Simulation summary

1. [Zn(C6H5N3)2(H2O)4]²⁺(aq), octahedral, singlet, ligand bound by 2 ring N, protonated at ring N ×2; ligand, in any protonation state: benzotriazole: ωB97M-V/SMD//B3LYP-D4 with no outer waters Wiberg bond order from Zn to the ligand's ring N 0.14, Wiberg bond order from Zn to water 0.10